When CuY2LiSe4 in P2_1/c is calculated with DFT (r2SCAN), the high-frequency dielectric constant ε∞ (r2SCAN) is 6.71.
When Lu2SiO4(SO4) in I-4m2 is calculated with DFT (r2SCAN), the high-frequency dielectric constant ε∞ (r2SCAN) is 3.18.
We ran DFT (r2SCAN) on BiY3O6 in R-3 and found that its high-frequency dielectric constant ε∞ (r2SCAN) is 4.41.
When LiCuAl2S4 in Pc is calculated with DFT (r2SCAN), the high-frequency dielectric constant ε∞ (r2SCAN) is 4.94.